Computed values

Mn2Os3C in P-6m2; r²SCAN; calculated E_gap 0.00 eV
LiRaN in Pnma; r2SCAN+rVV10; G 11 GPa; elastic modulus 31 GPa
K3TaS4 in R3m; r2SCAN+rVV10; calculated density 3.17 g/cm^3; cohesive energy Ec 4.38 eV atom⁻¹
Ba4MgSb3O12 in Im-3m, spin-orbit: if heavy; Eliashberg theory (on r2SCAN's linear response, with PBEsol's spin-orbit correction); intrinsic coherence length ξ0 (r²SCAN, SOC-corrected where applicable) 31 nm; relative spread of the superconducting gap over the Fermi surface (r2SCAN, with any SOC correction) 7 %; λep⟨(ħω)²⟩ in r²SCAN, including any correction for spin–orbit coupling 1264 meV²